DFT results

HSE06 run on BiSnMoO6 in P42nm finished: theoretical minimum direct band gap = 1.95 eV